Computed values

With r2SCAN meta-GGA, we obtain for Zr diffusion along the (10-12)[1-210] symmetric tilt grain boundary in hcp Ru (remark: this method missed its lab check) a segregation energy from the energetically most favorable site in bulk ruthenium (negative if exothermic) of -1.01 eV.
With harmonic transition-state theory on r2SCAN+rVV10//rev-vdW-DF2, we obtain for the splitting of surface-bound MoI4 into adsorbed MoI3 and one iodine adatom on the silicon-terminated (112) face of tetragonal MoSi2 precovered with 7.3 hydrogen atoms per square nanometer (1.24 nm² cell) (remark: the same calculation in rev-vdW-DF2 missed its lab check on clean surfaces' barriers; the surface itself rearranges; the layer rearranges into a higher form than its reference, and a lower one may exist; it may split as it lands; may be too fast, as any rise to the separated fragments isn't counted) a lg(k_fwd/s⁻¹) at 200 °C of 9.8, a lg(k_fwd/s⁻¹) at 300 °C of 10.3 and a lg(k_fwd/s⁻¹) at 400 °C of 10.6.
With r2SCAN ΔSCF on HSE06 geometries, we obtain for a Ga atom (bonded to 4 O at 1.81 to 2.00 Å; 2.6 Å from the defect's centre; 4.6 Å into the amorphous InGaZnO4 from the interface) at a Ga vacancy with added 2 H (charge +1; 2.1 Å into the amorphous InGaZnO4 from the interface) in a stack of a-SiO2/a-InGaZnO4 stack (remark: atoms' shifts narrowly missed their lab check; one small model of the interface; includes a wider rearrangement of the stack; an unsure alignment; atoms move off their sites) a core-level shift (CLS) of Ga 2p from its mean binding energy inside the pristine (defect-free) amorphous InGaZnO4 of 0.92 eV.
With HSE06 on r2SCAN geometries, we obtain for a Ga atom (bonded to 4 O at 1.80 to 1.86 Å) in amorphous Ga-Zn oxide (Ga:Zn = 1:1) (defect-free, quenched sample 5) (remark: such values missed their lab check; a learned potential made the glass) a ⁷¹Ga QCC (C_Q) of -10.2 MHz.
With rev-vdW-DF2 on r2SCAN+rVV10 geometries, we obtain for the reaction S-S + H2O → S-OH + H-S of one molecule with one S-S bond in glassy GeS2 (lowest found in a search over such bonds) (remark: the same calculation in r2SCAN+rVV10 missed its lab check on reaction energies; a learned potential made the glass) a ΔE_r with respect to the isolated gas molecule and the empty glass host (exothermic if < 0) of 0.59 eV.
With r2SCAN+rVV10, we obtain for a single Ni adatom on bare Si(100), with buckled dimers (p(2×2)) a shortest distance to an Si atom at the transition state of the lowest-barrier hop of 2.07 Å, an adatom z coordinate at the saddle point of the easiest hop, with the clean surface's topmost atom at z = 0 of -0.18 Å and an absolute Hirshfeld spin moment of the adatom at the saddle point of the easiest hop of 0.00 μB.
Calculations on an unsupported 6-cation-layer (001) slab cleaved from ferroelectric o-ZrO2 (Pca21) (polar axis c, 1×2 cell, with 2 × (OH⁻ added on the positive face and H⁺ added on the negative face), doped with 1 Ca for Zr and 1 O vacancy per 53 Å² cell, dopants in the outermost cation layer at the polarization's negative face) with LDA on r2SCAN+rVV10 geometries (remark: not checked against measurements; includes a lasting rearrangement of the host; sensitive to the arrangement of H) yield a vacuum-level offset of the doped film minus that of the undoped film (positively polarized surface relative to negatively polarized surface) of -0.89 eV.
Calculations on Ta in an interstitial position in beta-silicon nitride (net spin 2 μB at charge +1 and 1 μB at charge 0) with DD-r2SCAN (remark: such values missed their lab check) yield a free-to-bound emission linewidth at 0 K (electron capture in charge state +1) of 0.52 eV and a spectral width of the emission at T = 0 K (h⁺ capture, initial q = 0) of 0.56 eV.